First-principles data

We ran HSE06 on Zn migration by the interstitial mechanism in diamond cubic Si (space group Fd-3m) (path: the lowest for long-range travel, charge 0) and found that its migration barrier is 0.96 eV.
We ran RPBE on the zinc–vacancy pair moving on the tungsten sublattice in W (path: the lowest for long-range travel) and found that its migration barrier is 1.82 eV.